Relaxed structures from a DFT study of N on O's site near the interface of amorphous HfO2 on amorphous InGa3Zn2O8

They can include metastable forms and reference structures, such as a clean host or a free molecule. Learned potentials proposed many of the starting structures, and made any amorphous part.

A periodic cell (Ga30Hf40In10NO159Zn20, charge +4, net moment 1 μB), relaxed in r2SCAN:
260
Lattice="11 0 0 0 11 0 0 0 25.96" pbc="T T T"
O 6.3 8.365 0.024
Ga 0.848 4.843 0.224
O 0.616 1.38 0.403
Ga 1.849 9.328 0.557
O 4.402 10.914 0.628
O 4.537 5.697 0.732
O 0.521 8.07 0.86
O 3.476 8.424 0.896
Zn 4.889 1.81 0.965
In 9.655 2.4 0.995
O 10.308 5.812 0.956
O 7.742 9.894 1.369
O 1.887 5.595 1.629
O 7.233 5.815 1.717
Zn 7.343 0.783 1.811
Zn 7.14 7.913 1.782
In 9.846 9.742 1.829
O 1.104 10.377 1.908
Zn 5.77 4.532 2.044
Ga 1.459 1.317 2.11
O 3.247 1.956 2.064
Ga 4.603 9.756 2.096
O 6.254 2.605 2.182
Zn 2.77 3.84 2.251
Ga 0.556 6.804 2.3
O 9.424 0.82 2.385
In 3.534 6.792 2.438
O 9.075 7.698 2.359
O 0.878 3.168 2.453
O 8.928 3.665 2.486
Ga 8.965 5.54 2.554
O 5.352 8.074 2.804
O 5.838 0.04 3.01
O 1.775 7.859 3.205
O 4.196 4.76 3.278
O 3.424 10.173 3.45
Zn 7.611 2.871 3.63
O 10.673 5.782 3.564
Zn 4.12 1.036 3.667
Ga 1.576 9.703 3.677
O 1.234 0.778 4.002
Ga 0.433 4.146 3.972
O 10.36 9.596 3.955
O 8.259 5.923 4.338
In 10.139 0.769 4.392
In 9.102 7.884 4.496
Ga 6.774 10.634 4.532
O 3.769 6.904 4.68
Ga 5.602 7.81 4.662
O 7.182 8.882 4.733
O 8.059 0.994 4.788
O 10.363 2.957 4.912
O 3.679 2.13 5.141
O 1.847 4.636 5.141
Ga 3.66 5.015 5.056
O 6.88 3.377 5.348
O 1.755 9.398 5.53
Ga 7.371 5.129 5.714
O 6.058 6.404 5.75
Ga 2.914 8.058 5.834
In 1.957 1.295 5.944
O 5.842 0.402 5.955
Zn 5.057 2.809 6.257
O 4.69 8.746 6.267
O 10.874 0.223 6.398
Ga 7.433 1.533 6.507
O 9.765 7.859 6.463
Zn 0.147 9.183 6.57
Ga 10.418 3.412 6.671
O 4.241 4.516 6.746
Zn 1.709 5.162 7.115
Ga 4.762 10.426 7.075
O 10.769 5.093 7.233
O 2.211 7.158 7.243
O 3.083 0.128 7.325
O 1.027 2.644 7.252
O 9.014 2.401 7.373
O 8.09 5.272 7.446
Zn 5.777 7.315 7.379
O 8.136 10.872 7.48
Ga 9.557 6.438 7.591
O 6.365 2.392 7.748
Ga 9.771 0.636 7.768
O 0.61 9.42 8.51
O 7.168 7.924 8.557
Ga 4.343 4.529 8.691
Ga 7.366 9.718 8.703
Ga 2.199 10.33 8.732
O 5.641 10.49 8.749
O 4.674 6.591 8.791
In 7.725 3.618 8.911
O 2.523 5.089 8.932
Ga 2.969 7.229 8.94
Zn 0.808 2.181 9.043
O 4.009 2.733 9.116
Zn 5.505 1.474 9.235
O 10.031 7.022 9.325
O 3.45 9.11 9.31
O 10.186 1.063 9.466
O 6.044 4.613 9.643
O 1.838 0.669 9.908
Ga 0.344 8.229 9.877
In 6.317 6.662 10.181
O 9.12 4.176 10.347
O 1.732 7.076 10.303
O 8.41 10.022 10.25
O 7.379 1.886 10.467
O 0.985 3.246 10.572
Ga 1.673 5.108 10.646
Ga 4.604 9.944 10.627
Ga 8.836 0.779 10.68
Ga 9.5 5.918 10.756
In 3.028 2.207 10.871
O 4.754 0.821 11.007
O 6.1 8.867 11.195
O 8.122 6.976 11.336
Zn 0.748 0.171 11.489
O 0.419 9.235 11.477
O 3.104 4.273 11.556
Ga 7.947 8.806 11.597
O 0.059 5.507 11.663
Zn 6.075 2.168 11.886
In 10.372 3.225 11.945
O 5.217 6.415 11.9
O 3.616 9.339 12.109
O 9.965 1.045 12.174
Ga 4.457 4.938 12.532
O 2.176 1.072 12.576
Zn 4.993 8.104 12.737
Ga 1.125 8.212 12.841
O 5.143 3.275 13.105
O 2.07 6.625 13.074
N 6.887 0.69 13.196
O 8.545 9.381 13.174
O 1.026 3.601 13.407
O 6.165 10.819 13.371
O 9.4 4.308 13.467
Zn 3.148 10.449 13.526
O 10.613 7.448 13.649
Hf 0.2 5.477 13.824
Zn 9.608 10.88 13.836
Hf 2.388 2.36 14.149
O 4.333 5.471 14.332
O 2.054 8.852 14.392
Zn 9.074 8.076 14.521
O 4.856 8.164 14.691
Hf 3.073 6.951 14.817
O 3.593 0.651 14.917
O 0.355 10.671 15.004
O 6.823 2.509 15.256
Hf 5.372 3.923 15.253
O 9.308 2.18 15.447
Hf 8.63 4.078 15.39
O 1.601 5.616 15.377
O 1.228 2.046 15.648
O 3.424 3.295 15.62
O 6.923 5.219 15.592
O 10.002 5.587 15.563
O 8.91 10.726 15.66
O 6.096 10.624 15.79
O 7.924 8.049 16.033
Hf 6.026 8.608 16.22
Hf 1.183 9.341 16.29
Hf 7.616 1 16.391
Hf 10.654 1.042 16.405
Hf 4.355 0.296 16.725
O 2.641 7.766 16.677
O 10.783 7.881 16.666
Hf 0.424 5.922 17.005
O 0.056 3.819 17.117
Hf 2.024 3.13 17.22
O 5.362 4 17.268
O 2.516 10.437 17.418
O 8.396 4.157 17.486
O 5.416 7.079 17.458
O 10.666 10.255 17.574
O 5.973 1.198 17.744
Hf 9.099 8.568 17.718
Hf 6.809 5.519 17.816
O 4.936 9.57 17.792
O 9.173 1.503 17.921
O 3.494 1.868 17.978
O 2.142 4.996 18.005
O 7.855 10.149 18.166
O 0.905 1.641 18.251
Hf 3.614 7.993 18.471
O 8.215 6.899 18.568
Hf 9.961 3.46 18.795
Hf 5.239 2.872 18.944
O 10.66 5.734 18.881
O 1.58 7.629 19.061
Hf 9.864 0.12 19.334
Hf 2.561 0.482 19.39
Hf 6.477 0.046 19.566
O 6.076 4.768 19.551
O 9.973 8.666 19.575
O 3.77 6.438 19.703
O 6.905 2.126 19.881
Hf 1.647 5.65 19.92
O 4.593 0.924 20.035
O 3.201 9.493 19.991
O 8.774 4.447 20.102
O 0.741 10.745 20.125
O 0.677 3.83 20.192
O 9.915 1.941 20.334
Hf 9.36 6.413 20.404
O 4.087 3.449 20.479
Hf 0.869 8.761 20.609
O 8.264 10.973 20.563
O 6.104 9.683 21.02
O 2.282 1.63 21.087
Hf 4.645 5.324 21.247
O 0.271 6.778 21.254
O 8.029 7.624 21.339
Hf 7.568 3.35 21.358
Hf 0.473 2.297 21.532
O 2.542 5.558 21.732
Hf 4.3 9.025 21.887
O 10.279 9.448 22.016
Hf 8.133 9.543 21.975
Hf 4.136 2.019 22.066
O 6.52 4.882 22.075
O 5.236 7.169 22.059
O 2.26 8.39 22.115
O 9.022 5.529 22.346
O 6.148 2.152 22.495
O 4.12 10.95 22.507
O 8.676 2.781 22.932
O 4.154 3.987 22.934
Hf 7.209 6.621 22.968
O 0.438 3.493 23.116
Hf 1.617 6.714 23.123
O 0.422 0.933 23.239
O 7.248 8.622 23.592
O 8.704 10.722 23.594
Hf 10.706 10.143 23.834
Hf 9.616 4.383 23.903
O 3.155 1.721 24.03
O 0.358 8.181 24.014
O 4.269 8.912 24.005
Hf 7.083 2.125 24.381
O 3.111 6.341 24.398
O 0.304 5.762 24.506
O 5.821 5.927 24.503
O 6.063 0.259 24.593
Hf 3.922 10.849 24.561
Hf 1.251 2.196 24.666
O 8.563 6.39 24.661
Hf 4.149 4.459 24.837
O 1.905 10.292 24.962
O 8.053 3.809 25.125
Hf 7.501 9.958 25.233
O 5.436 2.958 25.382
Hf 10.195 7.323 25.425
Hf 4.663 7.448 25.353
O 10.674 3.491 25.52
O 9.608 9.355 25.544
O 2.338 3.808 25.559
Zn 7.239 5.403 25.826
O 8.132 1.172 25.898

A periodic cell (Ga30Hf40In10NO159Zn20, charge +2, net moment 1 μB), relaxed in r2SCAN:
260
Lattice="11 0 0 0 11 0 0 0 25.96" pbc="T T T"
O 6.389 8.334 0.002
Ga 0.878 4.868 0.215
O 0.626 1.386 0.389
Ga 1.875 9.322 0.561
O 4.41 10.937 0.633
O 4.562 5.712 0.742
O 0.641 7.979 0.758
O 10.308 5.816 0.936
O 3.518 8.444 0.908
Zn 4.879 1.839 0.971
In 9.669 2.438 0.998
O 7.717 9.945 1.35
O 1.897 5.585 1.646
O 7.253 5.844 1.701
Zn 7.326 0.833 1.782
Zn 7.166 7.946 1.803
In 9.814 9.816 1.831
O 1.054 10.363 1.877
Ga 1.441 1.329 2.108
O 3.232 1.97 2.06
O 6.282 2.614 2.138
Zn 5.803 4.552 2.09
Ga 4.605 9.778 2.105
Zn 2.76 3.845 2.318
Ga 0.543 6.81 2.276
O 9.132 7.76 2.31
O 9.392 0.876 2.412
In 3.526 6.81 2.45
O 0.856 3.176 2.456
O 8.923 3.684 2.488
Ga 8.967 5.554 2.554
O 5.361 8.104 2.801
O 5.814 0.075 3.005
O 1.741 7.886 3.173
O 4.205 4.787 3.279
O 3.38 10.194 3.414
O 10.665 5.791 3.547
Zn 4.09 1.037 3.682
Zn 7.622 2.874 3.652
Ga 1.525 9.724 3.666
O 10.341 9.647 3.943
O 1.199 0.795 3.981
Ga 0.417 4.159 3.985
O 8.236 6.019 4.287
In 10.102 0.813 4.434
In 9.117 7.933 4.485
Ga 6.766 10.68 4.518
O 3.748 6.944 4.656
Ga 5.597 7.881 4.673
O 7.196 8.929 4.673
O 8.024 1.042 4.864
O 10.338 2.991 4.931
O 3.653 2.144 5.133
O 1.859 4.67 5.095
Ga 3.687 5.056 5.07
O 6.709 3.561 5.154
O 1.732 9.424 5.5
Ga 7.339 5.191 5.653
O 6.029 6.464 5.729
Ga 2.908 8.104 5.818
O 5.804 0.38 5.938
In 1.927 1.321 5.941
Zn 5.096 2.849 6.187
O 4.666 8.786 6.254
O 10.848 0.221 6.393
O 9.798 7.852 6.434
Zn 0.164 9.177 6.596
Ga 7.389 1.326 6.686
Ga 10.348 3.422 6.714
O 4.242 4.537 6.741
Zn 1.65 5.193 7.047
Ga 4.712 10.469 7.098
O 0.996 2.672 7.235
O 10.719 5.12 7.229
O 2.151 7.211 7.197
O 3.01 0.133 7.313
O 8.997 2.342 7.388
O 8.093 5.241 7.359
Zn 5.77 7.299 7.399
Ga 9.483 6.478 7.608
O 8.111 10.791 7.59
O 6.314 2.422 7.671
Ga 9.762 0.572 7.806
O 7.266 7.857 8.432
O 0.58 9.467 8.518
Ga 4.32 4.538 8.703
O 5.584 10.597 8.72
O 2.473 5.079 8.813
O 4.614 6.643 8.796
Ga 2.159 10.395 8.778
In 7.691 3.637 8.889
Ga 2.92 7.272 8.885
Ga 7.218 9.631 8.903
Zn 0.864 2.171 9.03
O 4.048 2.751 9.212
O 10.003 7.07 9.337
O 3.38 9.135 9.31
Zn 5.598 1.563 9.435
O 10.263 1.028 9.467
O 6.049 4.732 9.546
Ga 0.318 8.27 9.887
O 1.866 0.724 9.97
O 7.409 1.92 10.187
In 6.268 6.726 10.218
O 1.692 7.056 10.243
O 9.116 4.283 10.299
O 8.449 10.042 10.281
Ga 1.602 5.108 10.503
Ga 8.777 0.837 10.583
O 1.003 3.272 10.555
Ga 4.553 9.911 10.622
O 6.147 8.896 10.656
Ga 9.446 6.014 10.799
In 3.06 2.275 10.981
O 4.661 0.76 11.109
O 3.173 4.463 11.356
O 8.067 7.057 11.396
O 0.636 9.257 11.445
Zn 0.63 0.226 11.5
O 0.049 5.545 11.661
Ga 7.895 8.923 11.701
In 10.328 3.29 11.847
O 5.231 6.707 12.037
O 9.884 1.197 12.092
O 3.655 9.342 12.182
Ga 3.882 5.628 12.49
O 2.055 1.082 12.639
Ga 1.252 8.194 12.812
Zn 5.421 1.323 12.893
O 9.184 9.35 12.917
O 2.355 6.679 13.02
Zn 5.13 8.388 12.997
O 6.59 9.818 12.99
N 6.9 0.137 13.085
O 1.104 3.659 13.374
O 9.357 4.325 13.412
Zn 8.88 0.148 13.527
O 4.367 2.774 13.505
Zn 2.946 10.46 13.513
O 10.816 7.4 13.677
Hf 0.155 5.428 13.831
Hf 2.393 2.371 14.205
O 4.248 5.431 14.322
Zn 9.302 8.302 14.479
O 2.102 8.78 14.464
O 4.925 8.137 14.934
O 3.399 0.538 15.015
Hf 3.153 7.035 14.969
O 6.724 2.609 15.091
O 0.504 10.61 15.116
Hf 5.141 3.89 15.265
Hf 8.472 4.12 15.268
O 1.571 5.73 15.352
O 9.217 2.272 15.459
O 8.825 10.825 15.454
O 6.776 5.225 15.617
O 9.954 5.498 15.559
O 1.094 2.116 15.723
O 5.995 10.712 15.714
O 3.301 3.23 15.891
O 8.075 8.061 15.94
Hf 10.526 0.922 16.242
Hf 7.491 1.097 16.216
Hf 6.225 8.765 16.366
Hf 1.217 9.311 16.391
O 10.824 7.823 16.674
Hf 4.268 0.31 16.754
O 2.717 7.775 16.802
Hf 0.391 5.85 16.986
O 10.942 3.87 17.27
O 5.301 3.998 17.311
Hf 1.849 3.016 17.384
O 8.252 4.018 17.416
O 10.54 10.167 17.494
O 5.548 7.178 17.568
O 2.486 10.42 17.6
O 5.954 1.235 17.701
Hf 9.118 8.423 17.737
Hf 6.755 5.476 17.773
O 4.917 9.664 17.822
O 8.909 1.276 17.872
O 2.123 4.972 17.942
O 7.548 9.734 17.984
O 0.418 1.569 18.187
O 3.389 1.794 18.16
Hf 3.75 7.98 18.534
Hf 9.701 3.12 18.611
O 8.287 6.747 18.573
O 10.838 5.995 18.939
Hf 5.295 2.848 18.98
O 1.765 7.714 19.225
Hf 10.134 0.061 19.295
Hf 6.593 10.993 19.457
Hf 2.85 0.296 19.569
O 6.173 4.697 19.58
O 3.852 6.3 19.634
O 10.038 8.72 19.566
O 7.03 2.122 19.857
Hf 1.723 5.646 19.867
O 8.93 4.322 20.038
O 4.776 0.919 20.11
O 0.879 3.778 20.107
O 3.572 9.435 20.082
O 0.957 10.636 20.109
O 8.391 10.822 20.332
O 9.982 1.846 20.38
Hf 9.424 6.292 20.374
O 4.149 3.417 20.522
Hf 0.834 8.682 20.714
O 6.23 9.725 21.038
O 2.374 1.561 21.123
Hf 4.669 5.295 21.256
O 8.17 7.6 21.35
Hf 7.632 3.378 21.362
O 0.287 6.739 21.351
Hf 0.571 2.356 21.463
O 2.602 5.593 21.727
Hf 4.443 9.022 21.946
Hf 8.191 9.549 21.918
O 5.32 7.158 22.022
O 10.329 9.527 22.006
Hf 4.211 2.024 22.117
O 6.529 4.866 22.095
O 2.341 8.408 22.142
O 8.988 5.391 22.279
O 6.213 2.163 22.499
O 4.198 10.954 22.54
Hf 7.253 6.614 22.936
O 8.693 2.77 22.971
O 4.173 3.985 22.961
O 0.462 3.507 23.088
Hf 1.676 6.727 23.128
O 0.47 0.95 23.241
O 7.275 8.627 23.545
O 8.726 10.722 23.566
Hf 10.735 10.183 23.841
Hf 9.646 4.379 23.906
O 0.351 8.201 23.966
O 3.187 1.719 24.057
O 4.33 8.912 24.057
Hf 7.126 2.139 24.394
O 3.17 6.356 24.41
O 0.344 5.778 24.498
O 5.864 5.934 24.501
O 6.095 0.272 24.614
O 8.621 6.365 24.593
Hf 3.935 10.847 24.585
Hf 1.273 2.213 24.654
Hf 4.181 4.474 24.861
O 1.931 10.283 24.963
O 8.101 3.813 25.165
Hf 7.526 9.963 25.201
O 5.465 2.971 25.381
Hf 10.224 7.346 25.406
Hf 4.718 7.442 25.392
O 10.714 3.503 25.513
O 2.362 3.829 25.544
O 9.645 9.379 25.561
Zn 7.281 5.424 25.815
O 8.198 1.176 25.873

A periodic cell (Ga30Hf40In10NO159Zn20, charge +3), relaxed in r2SCAN:
260
Lattice="11 0 0 0 11 0 0 0 25.96" pbc="T T T"
O 6.305 8.371 0.021
Ga 0.852 4.844 0.227
O 0.618 1.387 0.399
Ga 1.844 9.331 0.556
O 4.387 10.923 0.633
O 4.532 5.701 0.743
O 0.506 8.083 0.871
O 3.469 8.427 0.9
Zn 4.882 1.815 0.976
In 9.65 2.411 0.988
O 10.313 5.817 0.955
O 7.738 9.902 1.365
O 1.884 5.602 1.635
O 7.222 5.817 1.716
Zn 7.34 0.789 1.809
Zn 7.126 7.92 1.783
In 9.838 9.74 1.819
O 1.099 10.386 1.9
Zn 5.76 4.538 2.046
Ga 1.45 1.327 2.11
O 3.241 1.962 2.08
Ga 4.589 9.767 2.104
O 6.253 2.613 2.175
Zn 2.765 3.845 2.271
Ga 0.546 6.806 2.304
O 9.418 0.827 2.371
O 0.868 3.181 2.443
In 3.525 6.8 2.445
O 9.052 7.691 2.365
O 8.918 3.675 2.48
Ga 8.947 5.551 2.564
O 5.34 8.084 2.808
O 5.82 0.049 3.002
O 1.759 7.867 3.209
O 4.192 4.768 3.288
O 3.405 10.175 3.457
Zn 7.599 2.884 3.63
O 10.655 5.789 3.565
Zn 4.096 1.036 3.699
Ga 1.548 9.715 3.669
O 10.339 9.596 3.935
O 1.204 0.786 3.993
Ga 0.411 4.148 3.967
In 10.108 0.768 4.383
O 8.236 5.918 4.35
In 9.078 7.887 4.501
Ga 6.745 10.643 4.534
O 3.752 6.918 4.678
Ga 5.583 7.826 4.674
O 7.164 8.893 4.728
O 8.025 1.005 4.765
O 10.341 2.956 4.897
O 1.832 4.658 5.116
Ga 3.654 5.027 5.065
O 3.619 2.135 5.16
O 6.848 3.372 5.346
O 1.721 9.427 5.519
Ga 7.335 5.125 5.727
O 6.037 6.417 5.754
Ga 2.895 8.096 5.811
O 5.778 0.423 5.921
In 1.897 1.284 5.957
Zn 4.961 2.789 6.335
O 4.663 8.766 6.263
O 10.823 0.214 6.382
Ga 7.37 1.585 6.47
O 9.728 7.872 6.467
Zn 0.134 9.173 6.59
Ga 10.362 3.417 6.662
O 4.234 4.542 6.747
Zn 1.633 5.223 7.048
Ga 4.72 10.453 7.078
O 10.702 5.118 7.168
O 2.151 7.216 7.211
O 3.024 0.125 7.338
O 8.951 2.41 7.337
O 0.955 2.634 7.252
Zn 5.736 7.295 7.398
O 8.064 10.866 7.431
O 8.041 5.273 7.46
Ga 9.495 6.452 7.598
Ga 9.688 0.635 7.728
O 6.308 2.383 7.748
O 0.564 9.43 8.519
O 7.127 7.92 8.559
Ga 4.253 4.518 8.714
Ga 7.302 9.721 8.676
O 5.59 10.496 8.734
O 2.429 5.105 8.83
O 4.603 6.614 8.807
Ga 2.138 10.364 8.769
In 7.651 3.609 8.943
Ga 2.908 7.261 8.906
Zn 0.712 2.159 9.043
O 3.951 2.698 9.077
Zn 5.489 1.472 9.296
O 10.017 7.024 9.322
O 3.376 9.129 9.338
O 10.078 1.081 9.422
O 5.971 4.631 9.597
O 1.729 0.679 9.949
Ga 0.307 8.25 9.901
In 6.233 6.641 10.21
O 8.305 10.057 10.242
O 9.098 4.175 10.336
O 1.702 7.084 10.289
O 7.235 1.916 10.462
O 0.959 3.262 10.543
Ga 8.716 0.839 10.634
Ga 1.621 5.128 10.563
Ga 4.502 9.897 10.686
Ga 9.469 5.919 10.751
In 2.959 2.222 10.854
O 4.619 0.763 11.004
O 6.011 8.81 11.174
O 3.171 4.369 11.288
O 8.074 6.965 11.294
O 0.482 9.232 11.491
Zn 0.667 0.177 11.595
O 0.049 5.524 11.642
Ga 7.871 8.793 11.559
In 10.386 3.243 11.94
O 5.263 6.343 12.008
O 9.869 1.115 12.118
Zn 5.854 1.958 12.118
O 3.526 9.238 12.175
O 2.154 1.064 12.611
Ga 4.27 4.961 12.572
Zn 5.024 8.074 12.795
Ga 1.325 8.208 12.796
N 6.866 0.589 13.109
O 2.214 6.578 13.068
O 8.604 9.305 13.087
O 4.665 3.134 13.192
O 1.208 3.674 13.326
O 6.146 10.622 13.258
O 9.476 4.317 13.473
Zn 8.836 0.148 13.644
Zn 3.161 10.45 13.573
O 10.788 7.467 13.655
Hf 0.28 5.494 13.809
Hf 2.535 2.4 14.116
O 4.383 5.455 14.38
Zn 9.264 8.199 14.494
O 2.152 8.789 14.451
O 4.953 8.145 14.753
Hf 3.153 6.958 14.879
O 3.643 0.65 14.951
O 0.627 10.666 15.137
O 6.846 2.539 15.218
Hf 5.376 3.916 15.307
O 9.333 2.219 15.43
Hf 8.665 4.109 15.383
O 1.661 5.632 15.391
O 9.006 10.783 15.539
O 1.248 2.145 15.584
O 6.948 5.227 15.637
O 10.064 5.576 15.553
O 3.477 3.276 15.722
O 6.17 10.631 15.794
O 8.051 8.082 15.997
Hf 6.16 8.629 16.245
Hf 10.723 1.004 16.298
Hf 7.678 1.031 16.351
Hf 1.279 9.308 16.361
Hf 4.43 0.292 16.74
O 2.775 7.739 16.741
O 10.862 7.839 16.688
Hf 0.467 5.878 17.004
O 0.081 3.808 17.145
Hf 2.042 3.084 17.222
O 5.397 4.016 17.31
O 8.433 4.15 17.495
O 5.524 7.116 17.503
O 2.66 10.359 17.499
O 10.695 10.216 17.559
O 6.042 1.229 17.718
Hf 9.184 8.517 17.723
Hf 6.852 5.506 17.838
O 9.219 1.488 17.878
O 5.109 9.615 17.898
O 3.542 1.843 17.994
O 2.179 4.963 18.014
O 7.934 10.113 18.11
O 0.958 1.562 18.206
Hf 3.725 8.017 18.507
O 8.266 6.872 18.577
Hf 9.976 3.436 18.788
O 10.719 5.75 18.9
Hf 5.277 2.846 18.961
O 1.667 7.637 19.098
Hf 9.912 0.113 19.279
Hf 2.615 0.457 19.393
Hf 6.502 10.984 19.509
O 6.157 4.714 19.598
O 10.035 8.605 19.591
O 3.844 6.418 19.694
O 6.946 2.087 19.881
Hf 1.697 5.643 19.904
O 4.642 0.911 20.035
O 3.275 9.489 20.043
O 8.836 4.438 20.129
O 0.782 10.718 20.109
O 0.72 3.812 20.181
O 9.962 1.912 20.308
Hf 9.411 6.422 20.414
O 4.122 3.44 20.49
O 8.304 10.92 20.498
Hf 0.911 8.751 20.622
O 6.135 9.681 21.021
O 2.311 1.616 21.092
Hf 7.564 3.36 21.329
Hf 4.675 5.318 21.261
O 0.316 6.767 21.277
O 8.055 7.63 21.338
Hf 0.502 2.293 21.518
O 2.583 5.564 21.728
Hf 4.335 9.03 21.904
O 10.302 9.448 22.024
Hf 8.159 9.553 21.963
Hf 4.157 2.015 22.072
O 6.543 4.885 22.11
O 5.263 7.169 22.068
O 2.291 8.392 22.143
O 9.056 5.563 22.361
O 6.163 2.155 22.496
O 4.151 10.954 22.52
O 8.684 2.797 22.908
O 4.168 3.981 22.945
Hf 7.231 6.635 22.971
O 0.452 3.493 23.108
Hf 1.632 6.711 23.118
O 0.435 0.935 23.238
O 7.258 8.636 23.585
O 8.715 10.735 23.586
Hf 10.72 10.146 23.835
Hf 9.63 4.379 23.886
O 3.161 1.721 24.035
O 0.377 8.182 24.022
O 4.279 8.916 24.025
Hf 7.091 2.134 24.374
O 3.125 6.337 24.402
O 0.317 5.763 24.507
O 5.828 5.931 24.516
O 6.067 0.268 24.604
Hf 3.925 10.852 24.57
Hf 1.258 2.201 24.663
O 8.564 6.403 24.673
Hf 4.157 4.462 24.843
O 1.904 10.294 24.961
O 8.068 3.811 25.118
Hf 7.507 9.965 25.224
O 5.445 2.961 25.387
Hf 10.204 7.32 25.42
Hf 4.668 7.447 25.363
O 10.68 3.496 25.515
O 9.61 9.356 25.538
O 2.345 3.81 25.564
Zn 7.25 5.399 25.826
O 8.139 1.178 25.891
